Computed values

| crystal | symmetry | system | theory | remark | formation energy [eV] |
|---|---|---|---|---|---|
| In₃AlGa₂N₆ | P31m, trigonal | neutral nitrogen vacancy (VN) (next to 1 Ga and 3 In), pure-element reservoirs, 36-atom supercell | DFT-LDA | - | 1.9 |
| YCI | - | neutral I vacancy in a sheet, 24-atom cell, from the pure elements | DFT (PBEsol) | - | 2.8 |
| RbAu4In6 | P-6m2 | neutral Au-on-In antisite (11-fold site), 33-atom cell, from the pure elements | DFT (PBEsol) | - | 0.3 |
| GaAl5N6 | R3 | neutral H interstitial, 48-atom cell, from the pure elements | DFT (PBE) | - | 3.2 |
| ordered Ta₀.₅Nb₀.₅C | R3̄m, rhombohedral | neutral interstitial oxygen (Oᵢ), pure-element reservoirs, 28-atom supercell | MACE-MPA-0 (machine-learned potential) | - | 2.3 |
| zinc telluride | - | neutral tellurium vacancy (VTe), zinc-rich, 32 atoms/cell | PET-OMat-S (machine-learned potential) | - | 2.0 |
| NbWMo₂Se₈ | Pmm2, orthorhombic | neutral molybdenum vacancy (VMo) (site 2 of 2), pure-element reservoirs, 24-atom supercell | LAK | doubtful: it includes the strain energy of another functional's geometry | 5.5 |
| InGa₂As₃ | Cm, monoclinic | neutral arsenic vacancy (VAs) (next to 1 Ga and 3 In), 24-atom supercell under +0.8% (101̄0) biaxial strain ({211} of the parent cubic lattice), pure-element chemical potentials | DFT (PBEsol) | - | 2.0 |
| Si₂CGe | R3m, rhombohedral | neutral silicon on the carbon site (SiC), pure-element reservoirs, 28-atom supercell | DFT (PBEsol) | - | -0.2 |
| ZnN₂H₄Se | P2₁, monoclinic | neutral zinc on the selenium site (ZnSe), pure-element reservoirs, 32-atom supercell | DFT (PBEsol) | - | 4.3 |
| cristobalite-type BPO4 | I-4 | neutral P vacancy, 48-atom cell, from the pure elements | MACE-MPA-0+D3(BJ) (machine-learned potential) | - | 15.3 |
| Al₂InN₃ | Cmc2₁, orthorhombic | neutral aluminum on the indium site (AlIn), pure-element reservoirs, 48-atom supercell | DFT-LDA | doubtful: it includes the strain energy of another functional's geometry | -2.2 |
| ordered Ta₀.₅Nb₀.₅W | P2/m, monoclinic | neutral niobium vacancy (VNb), pure-element reservoirs, 32-atom supercell | SevenNet-l3i5 (machine-learned potential) | - | 2.6 |
| MoNbTe₄ | P6̄m2, hexagonal | neutral niobium vacancy (VNb), pure-element reservoirs, 24-atom supercell | DFT (PBEsol) | doubtful: it includes the strain energy of another functional's geometry | 2.8 |
| GeSi₂ | P3m1, trigonal | neutral silicon vacancy (VSi) (next to 1 Ge and 3 Si), germanium-rich, 24 atoms/cell | RPBE | doubtful: it includes the strain energy of another functional's geometry | 2.8 |
| ordered InSe₀.₅S₀.₅ | Pmn2₁, orthorhombic | neutral sulfur on the selenium site (SSe), pure-element reservoirs, 32-atom supercell | r2SCAN+D3(BJ) | doubtful: it includes the strain energy of another functional's geometry | -0.2 |
| Al₄PAsSb₂ | P1, triclinic | neutral antimony on the phosphorus site (SbP), pure-element reservoirs, 32-atom supercell | r2SCAN meta-GGA | doubtful: it includes the strain energy of another functional's geometry | 0.7 |
| PbSi₂C₃ | P6₃mc, hexagonal | neutral carbon on the silicon site (CSi) (site 2 of 2), pure-element reservoirs, 36-atom supercell | DFT (PBEsol) | - | 4.6 |
| PbHgSTe | R3m, rhombohedral | neutral lead on the mercury site (PbHg), pure-element reservoirs, 32-atom supercell | PET-MAD-S 1.6 (machine-learned potential) | - | -0.2 |
| Ge₄SnSiN₈ | R3m, rhombohedral | neutral nitrogen vacancy (VN) (next to 2 Ge, 1 Si and 1 Sn), pure-element reservoirs, 28-atom supercell | DFT-LDA | doubtful: it includes the strain energy of another functional's geometry | 3.0 |
| VMoB₄ | Pmmm, orthorhombic | neutral vanadium vacancy (Vac_V), pure-element reservoirs, 24-atom supercell | DFT (PBEsol) | - | 1.8 |
| InAl₂P₃ | Imm2, orthorhombic | neutral phosphorus vacancy (VP) (next to 2 Al and 2 In), pure-element reservoirs, 30-atom supercell | MACE-MPA-0 (machine-learned potential) | - | 2.4 |
| ordered Ge₀.₅Si₂.₅N₄ | Pm, monoclinic | neutral silicon vacancy (VSi) (site 4 of 5), pure-element reservoirs, 28-atom supercell | AM05 | doubtful: it includes the strain energy of another functional's geometry | 11.7 |
| ordered Cs₀.₅Rb₀.₅ | P4/mmm, tetragonal | neutral rubidium vacancy (VRb), cesium-rich, 32 atoms/cell | DFT (PBE) | - | 0.2 |